Calculated properties

| formula | symmetry | case | method | remark | ΔE_f [eV] |
|---|---|---|---|---|---|
| Ti5In3 | P63/mcm | neutral N interstitial, 32-atom cell, In-rich | r2SCAN+SOC | - | -4.36 |
| La6Rh2CoPt | No. 146 | neutral H_{i} defect, 30-site supercell, all Δμ = 0 relative to the elemental phases | PBEsol | - | -0.70 |
| Ga4N2PSb | No. 25 | neutral Ga_{Sb} defect, 32-site supercell, all Δμ = 0 relative to the elemental phases | HSE06 | doubtful: it includes the strain energy of another functional's geometry | -1.17 |
| Ca3Au8Si3 | No. 2 | neutral Vac_{Au} defect (site 2 of 4), 28-site supercell, all Δμ = 0 relative to the elemental phases | vdW-DF-C09 | doubtful: it includes the strain energy of another functional's geometry | 1.43 |
| La8SbP3Te4 | No. 166 | neutral Vac_{Te} defect (site 2 of 2), 32-site supercell, all Δμ = 0 relative to the elemental phases | MS-PBEl | doubtful: it includes the strain energy of another functional's geometry | 4.05 |
| Ni3Ge | P63/mmc | neutral Ge-on-Ni antisite, 24-atom cell, Ni-rich | PBEsol | - | 1.84 |
| Ca3LaY3Te8 | No. 166 | neutral Vac_{Ca} defect, 30-site supercell, all Δμ = 0 relative to the elemental phases | r2SCAN | - | 1.70 |
| Sr2Pt3AuSi4 | P-4m2 | neutral Au vacancy, 40-atom cell, from the pure elements | OFR2 | doubtful: it includes the strain energy of another functional's geometry | 1.11 |
| In5GaP2Sb4 | No. 25 | neutral Ga_{i} defect, 24-site supercell, all Δμ = 0 relative to the elemental phases | r2SCAN+D3(BJ) | doubtful | 1.59 |
| Ba3YSb3 | No. 15 | neutral Vac_{Sb} defect (next to 6 Ba and 1 Y), 28-site supercell, all Δμ = 0 relative to the elemental phases | r2SCAN+SOC | doubtful: it includes the strain energy of another functional's geometry | 3.54 |
| HfCo2Ga | No. 225 | neutral Hf_{Ga} defect, 32-site supercell, all Δμ = 0 relative to the elemental phases | r2SCAN | - | 0.59 |
| AgGaSe2O8 | No. 12 | neutral Ag_{Ga} defect, 48-site supercell, all Δμ = 0 relative to the elemental phases | HSE06 | doubtful: it includes the strain energy of another functional's geometry | 6.65 |
| Al8P6AsSb | No. 38 | neutral Sb_{i} defect, 32-site supercell, all Δμ = 0 relative to the elemental phases | LDA | doubtful: it includes the strain energy of another functional's geometry | 3.38 |
| CuGa4Al | No. 140 | neutral Vac_{Cu} defect, 24-site supercell, all Δμ = 0 relative to the elemental phases | PBEsol | - | 0.59 |
| Ba2Sr2Pd | P4/mmm | neutral Ar interstitial, 30-atom cell, from the pure elements | SevenNet-l3i5 (machine-learned potential) | - | -1.06 |
| Ga5Al2As2Sb5 | No. 1 | neutral Vac_{Ga} defect (site 2 of 5), 28-site supercell, all Δμ = 0 relative to the elemental phases | PET-OMAD-S+D3(BJ) (machine-learned potential) | - | 2.41 |
| Sr2FeTaO6 | No. 225 | neutral H_{i} defect, 30-site supercell, all Δμ = 0 relative to the elemental phases | PBEsol | not the ground state | 2.86 |
| ordered AlP0.75As0.25 | No. 38 | neutral P_{Al} defect (site 1 of 5), 32-site supercell, all Δμ = 0 relative to the elemental phases | vdW-DF-C09 | doubtful: it includes the strain energy of another functional's geometry | 2.96 |
| RuCuAl4 | No. 123 | neutral Vac_{Cu} defect, 24-site supercell, all Δμ = 0 relative to the elemental phases | MACE-MPA-0 (machine-learned potential) | - | 1.14 |
| sudovikovite (PtSe2) | - | neutral Pt_{i} defect, 27-atom cell, Se-rich growth conditions | r2SCAN+D3(BJ) | - | 3.24 |
| MnZnFe4O8 | No. 216 | neutral Vac_{O} defect (next to 3 Fe and 1 Zn), 28-site supercell, all Δμ = 0 relative to the elemental phases | HSE06 | doubtful: it includes the strain energy of another functional's geometry | 4.25 |
| MnNi6Zn | No. 187 | neutral Vac_{Ni} defect (site 1 of 2), 24-site supercell, all Δμ = 0 relative to the elemental phases | r2SCAN | - | 1.58 |
| Mo4SSe3Te4 | P1 | neutral Se-on-Te antisite (site 1 of 4), 24-atom cell, from the pure elements | HSE06 | doubtful: it includes the strain energy of another functional's geometry | -0.61 |
| ScHf3Zn8 | No. 156 | neutral Sc_{Hf} defect (next to 3 Hf, 1 Sc and 12 Zn), 36-site supercell, all Δμ = 0 relative to the elemental phases | HSE06 | doubtful: it includes the strain energy of another functional's geometry | -0.40 |